Calculated properties

DFT-r2SCAN run on SrCu4Zn4 (I4/m) finished: mean Bader basin volume (Sr) = 20.9 Å³, mean Bader basin volume (Cu) = 14.7 Å³, mean Bader basin volume (Zn) = 17.7 Å³
DFT-r2SCAN run on BaNiC2 (Amm2) finished: electron density of states mass = 3.8 m_e, effective density of conduction states at 300 K = 1.9e+20 per cm³, distance to the next conduction band = 1.37 eV, hole mass = 1.7 m_e, hole density of states mass = 3.4 m_e, effective density of valence states at 300 K = 1.5e+20 per cm³
r²SCAN+rVV10 run on SrZnAsBr (R-3m) finished: electrons per atom (filled shells, Zn 3d) = 10, band centre from the valence band top (filled shells, Zn 3d) = -6.97 eV, electrons per atom (filled shells, As 4s) = 1.8, band centre from the valence band top (filled shells, As 4s) = -10.55 eV, electrons per atom (filled shells, As 4p) = 4.8, band centre from the valence band top (filled shells, As 4p) = -2.27 eV
DFT-r2SCAN run on Mn3Fe5 (Pmm2) finished: resistivity times mean free path along worst axis = 48.7 ×10⁻¹⁶ Ω m²
DFT-r2SCAN run on Ga4SnS7 (Pmn21) finished: field gradient Vzz (Sn) = -14.7 ×10²¹ V/m², field gradient's asymmetry (Sn) = 0.49
DFT-r2SCAN run on ScPdPt2 (P4/mmm) finished: plasma frequency = 4.75 eV, rms Fermi velocity = 4.20 ×10⁵ m/s, resistivity times mean free path = 10.3 ×10⁻¹⁶ Ω m², lowest plasma frequency = 4.42 eV, highest plasma frequency = 4.91 eV, resistivity times mean free path along best axis = 9.70 ×10⁻¹⁶ Ω m²
DFT-r2SCAN run on ZrRu2P2 (I4/mmm) finished: theoretical band gap = 0.00 eV
DFT-r2SCAN run on OsAl2 (I4/mmm) finished: field gradient Vzz (Al) = -1.42 ×10²¹ V/m², field gradient's asymmetry (Al) = 0.00, quadrupole coupling size (Al) = 5.04 MHz, highest NQR line (Al) = 1.51 MHz
DFT-r2SCAN run on Eu2(HPO3)3 (P-1) finished: energy above hull = 61 meV/atom, cohesive energy = 5.04 eV/atom, density = 4.03 g/cm³
DFT-r2SCAN run on BaCaCuGe3 (Fmmm) finished: reflectance (450 nm) = 41 %, reflectance (550 nm) = 46 %, reflectance (633 nm) = 45 %, reflectance (650 nm) = 45 %
r²SCAN+rVV10 run on KYMgBr6 (P-31c) finished: hole mass (in the ab plane) = 8.8 m_e, hole mass (along c) = 2.2 m_e
DFT-r2SCAN run on WFeNi2 (I4/mmm) finished: formation energy = 0.07 eV/atom
r²SCAN+rVV10 run on TlAuThTe3 (Cmcm) finished: electron effective mass = 0.89 m_e
DFT-r2SCAN run on Sc2CuIn3 (Pmm2) finished: shear modulus = 40.5 GPa, Young's modulus = 104 GPa, Poisson ratio = 0.28, density = 6.59 g/cm³, hydrostatic bulk modulus = 76.7 GPa, universal anisotropy index = 0.15
r²SCAN+U run on LiCdPuO5 (C2/c) finished: field gradient Vzz (Li) = 0.125 ×10²¹ V/m², field gradient's asymmetry (Li) = 0.44, quadrupole coupling size (Li) = 0.121 MHz, highest NQR line (Li) = 0.062 MHz, field gradient Vzz (Cd) = -23.7 ×10²¹ V/m², field gradient's asymmetry (Cd) = 0.84
r²SCAN+rVV10 shifted to the HSE06 gap run on Na2PdCl6 (R-3) finished: refractive index at long wavelengths = 2.13, electronic permittivity = 4.53, refractive index at 589 nm = 2.35, birefringence at long wavelengths = 0.015, birefringence at 589 nm = 0.029, onset of direct absorption at 1 per μm = 2.92 eV